At the DFT-r2SCAN level, Ge substituting for Pd in PdSe2 in Pa-3 (1 in 8) shows a density of states within about 0.4 eV of the Fermi level of 0.554 states/eV per atom.